DFT-r2SCAN gives Pt₂Se₇TeV₂ (P3m1) (spins ferromagnetic) (remark: doubtful: it includes the strain energy of another functional's geometry) a ΔEf of -0.57 eV/atom. DFT-r2SCAN gives CdHg₂Se₂Te₃Zn₂ (P1) (P1 order with 54% unlike pairs) (remark: doubtful: it includes the strain energy of another functional's geometry) a ΔEf of -0.45 eV/atom.